1. Ge3Pb3C4 [R3m]: DFT-PBEsol formation energy 1.1 eV/atom
2. GeLaPt₂Sb [P4/nmm, #129]: DFT-PBEsol formation energy -1.0 eV/atom
3. GaB2N2P [P3m1]: DFT-HSE06 (remark: doubtful: it includes the strain energy of another functional's geometry) formation energy -0.4 eV/atom
4. Mg2GdAu [I4/mmm]: PET-OMat-S (machine-learned potential) formation energy -0.3 eV/atom
5. TaAsSe [P4/nmm]: DFT-r2SCAN formation energy -0.2 eV/atom
6. Fe₈MnPt [Cmmm, #65]: DFT-r2SCAN (remark: doubtful: it includes the strain energy of another functional's geometry) formation energy -0.1 eV/atom
7. IrSiZr [Pnma, #62]: DFT (LDA) (remark: doubtful: it includes the strain energy of another functional's geometry) formation energy -1.2 eV/atom
8. Nb₂NiRu₆Ta₃ [P4mm, #99]: DFT-HSE06 formation energy -0.4 eV/atom
9. Au₃Ni₅Sn₄Zr₄ [P4̄3m, #215]: DFT-HSE06 (remark: doubtful: it includes the strain energy of another functional's geometry) formation energy -0.5 eV/atom
10. NPtTi₂V [P4/mmm, #123]: vdW-DF-C09 formation energy -1.3 eV/atom
11. I₄MgV [P2/m, #10]: vdW-DF-cx formation energy -1.3 eV/atom
12. Co₁₀MoNb [R3̄, #148]: DFT-PBEsol formation energy 0.0 eV/atom